Calculated properties

| crystal | symmetry | theory | remark | result |
|---|---|---|---|---|
| K$_{2}$NaGdF$_{6}$ | Fm-3m, cubic | r²SCAN | - | mass per unit volume 3.62 g/cm^3; E$_{hull}$ (compound itself excluded from the hull) 71 meV atom⁻¹; crystal binding energy relative to isolated atoms 4.70 eV atom⁻¹ |
| Pd3VTe4 | P-43m | GGA-PBE | - | mass per unit volume 6.36 g/cm^3; E$_{hull}$ (compound itself excluded from the hull) 27 meV atom⁻¹; crystal binding energy relative to isolated atoms 3.59 eV atom⁻¹; density of states at the Fermi level 1.16 per eV per atom |
| barite-type BaMnO$_{4}$ | - | r²SCAN | the magnetic order is undecided | largest site-resolved magnetic moment 0.78 μ_B; magnetization 0.13 T; spin polarization ratio at the Fermi energy (absolute value) 100 % |
| LaMnGe$_{2}$ | Cmcm, orthorhombic | r²SCAN | - | mean atomic volume 21.3 A^3/atom |